compound & symmetry & method & remark & result \\
\hline
Tl-doped SnS (10^16.3 cm⁻³) grown at 400 °C with an anion share of 1 & - & VASP (PBEsol with hybrid band edges) & an upper limit & log10 of the compensating charge per cm³ 12 \\
ClLiO$_3$S & C2/m & r2SCAN+rVV10 & - & net magnetic moment 0.00 μB/atom \\